DFT results

Compound; System; Functional; Remark; Result
a-Al2O3 with a surface OH coverage of 7.2 per nm²; "reaction MoCl5 → MoCl4* + Cl* at a full inhibitor layer of HCOOH (bound by HCOOH + OH* → CHO2* + H2O; 4.5 per nm²), less one molecule per cell,, 1.11 nm² supercell"; r2SCAN+rVV10; "not checked against measurements; one patch of a glass that a learned potential made; the slab has a lower form"; ΔEr for forming the adsorbed products from the non-interacting reactants 0.39 eV
isolated neutral O–Mg diatomic system; lowest state found, referenced to the free atoms; scalar-relativistic CCSD(T); not checked against measurements; "interaction potential at an internuclear distance of 0.1 Å 7349.4 eV; interaction potential at an internuclear distance of 0.125 Å 5157.5 eV; interaction potential at an internuclear distance of 0.15 Å 3806.5 eV; interaction potential at an internuclear distance of 0.2 Å 2303.6 eV; interaction potential at an internuclear distance of 0.25 Å 1509.2 eV; interaction potential at an internuclear distance of 0.3 Å 1022.3 eV"
electron-impact cracking of TiOBr2 gas to TiOBr⁺ + Br + 2e⁻; -; CCSD(T)//ωB97X-D3(BJ); "not checked against measurements; some of this molecule's thresholds have a large triples correction"; thermochemical threshold at 0 K 11.86 eV
monolayer MoS2 capped with amorphous SiO2; "Si atom (bonded to 4 O at 1.54 to 1.67 Å; 1.5 Å from the defect's centre; 2.0 Å into the amorphous SiO2 from the interface) at an O dangling bond (backed by one Si) (charge -1; 0.7 Å into the amorphous SiO2 from the interface) in a stack"; r2SCAN ΔSCF on HSE06+D3(BJ) geometries; "atoms' shifts narrowly missed their lab check; one small model of the interface; the frozen core made Si's shifts 12% too large in test molecules"; Si 2p binding energy shift with respect to the same atom without the defect -2.30 eV
H2O2 adsorbed on hydroxylated monoclinic HfO2(-111), with 2.3 terminal OH and 2.3 bridging OH per nm²; coverage 0.76 per nm², intact; r2SCAN+rVV10; not checked against measurements; adsorption energy E_ads (negative = exothermic) -1.59 eV
clean copper (111) surface; "(cyclopentadienyl)tris(dimethylamido)hafnium adsorbed on a full inhibitor layer of iodoethane (bound by EtI → C2H5* + I*; 2.7 per nm²), less one molecule per cell,, 1.48 nm² slab cell, gas phase at 10 Pa"; transition-state theory on optB88-vdW//r2SCAN+rVV10; "not checked against measurements; with estimated vibrations"; log10 θeq of the intact molecule at 250 °C, neglecting reactions -4.2
amorphous SiO2 surface with 4.1 OH nm⁻²; etch step (*O)3Si(OH) + SF4(g) → (*O)3SiF + SF3(OH)(g) (SF4 replacing OH), 1.45 nm² cell, Si site starting with 1.59, 1.61, 1.64 and 1.65 Å bonds to O; ωB97M-V//r2SCAN+rVV10 with a CCSD(T) cluster correction; "not checked against measurements; a better way to the gas may need less; one patch of a glass that a learned potential made; one site of one small amorphous model; the surface is metastable, as it has a lower form"; desorption energy of the product molecule 0.20 eV
C54 TiSi2 (313) twin boundary; with c the longest axis and a the shortest; r2SCAN meta-GGA; -; "minimum Si-Si distance 2.32 angstrom; closest Si-Ti approach 2.40 angstrom; minimum Ti-Ti distance 3.01 angstrom"